Simulation summary

formula & system & functional & remark & energetically favored charge state with the Fermi level at the top of the valence band of amorphous La2O3 [e] & stable charge state with the Fermi level at the conduction band minimum of a-La2O3 [e] \\
\hline
V_O near the a-La2O3/a-SiO2 interface & 4.0 Å from interface 2 in a-La2O3, coordinated by 4 La & r2SCAN & one site in one model; shallow levels aren't counted; the defect moves or rebonds away from this site; a lower structure may be missing & 2 & -1 \\